GdFe3(BO3)4 (P3_121) by r2SCAN+U → ΔV/V0 on Li insertion 8.3 %, average open-circuit voltage (OCV) for Li insertion 1.77 V, energy above the convex hull of competing phases when fully loaded with lithium 93 meV/atom, incorporated Li content x (atoms/f.u.) 2, mean lithium binding energy at interstitial sites 1.77 eV
ReO3-type UO3 by r2SCAN meta-GGA → ΔV/V0 on Li insertion -9.5 %, average open-circuit voltage (OCV) for Li insertion 3.06 V, mean lithium binding energy at interstitial sites 3.06 eV, energy above the convex hull of competing phases when fully loaded with lithium -32 meV/atom
double perovskite Sr2NiUO6 by r2SCAN+U → ΔV/V0 on Li insertion 20.9 %, average open-circuit voltage (OCV) for Li insertion 1.19 V, energy above the convex hull of competing phases when fully loaded with lithium 149 meV/atom, incorporated Li content x (atoms/f.u.) 2, mean lithium binding energy at interstitial sites 1.19 eV
perovskite SmVO3 by r2SCAN+U → ΔV/V0 on Li insertion 13.5 %, average open-circuit voltage (OCV) for Li insertion -0.01 V, energy above the convex hull of competing phases when fully loaded with lithium 153 meV/atom, incorporated Li content x (atoms/f.u.) 1, mean lithium binding energy at interstitial sites -0.01 eV, Li insertion capacity 105 mAh/g
K3V3O8 (P-3m1) by r2SCAN+U → ΔV/V0 on Li insertion 2.7 %, average open-circuit voltage (OCV) for Li insertion 1.17 V, energy above the convex hull of competing phases when fully loaded with lithium 58 meV/atom, incorporated Li content x (atoms/f.u.) 1, mean lithium binding energy at interstitial sites 1.17 eV
LuVO3 perovskite by r2SCAN+U → ΔV/V0 on Li insertion 14.7 %, average open-circuit voltage (OCV) for Li insertion 0.06 V, energy above the convex hull of competing phases when fully loaded with lithium 202 meV/atom, incorporated Li content x (atoms/f.u.) 1, mean lithium binding energy at interstitial sites 0.06 eV
Mn2FeTaO6 (R3) by r2SCAN+U → ΔV/V0 on Li insertion 6.7 %, average open-circuit voltage (OCV) for Li insertion 1.71 V, energy above the convex hull of competing phases when fully loaded with lithium 62 meV/atom, incorporated Li content x (atoms/f.u.) 1, mean lithium binding energy at interstitial sites 1.71 eV
CeHgV2O8 (I-4m2) by r2SCAN meta-GGA → ΔV/V0 on Li insertion 6.7 %, average open-circuit voltage (OCV) for Li insertion 2.63 V, mean lithium binding energy at interstitial sites 2.63 eV, incorporated Li content x (atoms/f.u.) 1, energy above the convex hull of competing phases when fully loaded with lithium 76 meV/atom
KU3O9 (P6/mmm) by r2SCAN meta-GGA → ΔV/V0 on Li insertion 4.1 %, average open-circuit voltage (OCV) for Li insertion 2.57 V, mean lithium binding energy at interstitial sites 2.57 eV, incorporated Li content x (atoms/f.u.) 1, energy above the convex hull of competing phases when fully loaded with lithium 65 meV/atom
fresnoite-type Rb2V3O8 by r2SCAN+U → ΔV/V0 on Li insertion 0.5 %, average open-circuit voltage (OCV) for Li insertion 1.64 V, energy above the convex hull of competing phases when fully loaded with lithium 98 meV/atom, incorporated Li content x (atoms/f.u.) 2, mean lithium binding energy at interstitial sites 1.64 eV
V2O3 (C2/c) by r2SCAN+U → ΔV/V0 on Li insertion 6.6 %, average open-circuit voltage (OCV) for Li insertion 1.51 V, energy above the convex hull of competing phases when fully loaded with lithium 33 meV/atom, incorporated Li content x (atoms/f.u.) 1, mean lithium binding energy at interstitial sites 1.51 eV
K2UO4 (I4/mmm) by r2SCAN meta-GGA → ΔV/V0 on Li insertion 18.3 %, average open-circuit voltage (OCV) for Li insertion 0.74 V, mean lithium binding energy at interstitial sites 0.74 eV, incorporated Li content x (atoms/f.u.) 1, energy above the convex hull of competing phases when fully loaded with lithium 77 meV/atom
MgNi4O8 (R-3m) by r2SCAN+U → ΔV/V0 on Li insertion 0.7 %, average open-circuit voltage (OCV) for Li insertion 3.95 V, energy above the convex hull of competing phases when fully loaded with lithium 29 meV/atom, incorporated Li content x (atoms/f.u.) 1, mean lithium binding energy at interstitial sites 3.95 eV